formula, symmetry, case, experiment, theory, remark, result
rock-salt MnO, -, -, ordered moment = 4.79 μB (for Mn), DFT-PBEsol, not the ground state, density of states within about 0.2 eV of the Fermi level 0.524 states/eV per atom; mean Fermi velocity 4.392 10⁵ m/s; spin polarisation near the Fermi level 30.02 %; largest spin moment on one atom 4.130 μB
tetragonal Zr₂Au, "I4/mmm, No. 139", -, -, DFT-PBE, doubtful, density of states within about 0.2 eV of the Fermi level 0.533 states/eV per atom
hexagonal MoRu₃, "P6₃/mmc, No. 194", "(0001) facet, 8.6 Å thin film", -, DFT-PBE, -, density of states within about 0.2 eV of the Fermi level 1.027 states/eV per atom
monoclinic ZrSe₃, "P2₁/m, No. 11", "sheet, 2-layer stack", -, DFT (LDA), doubtful, density of states within about 0.2 eV of the Fermi level 0.100 states/eV per atom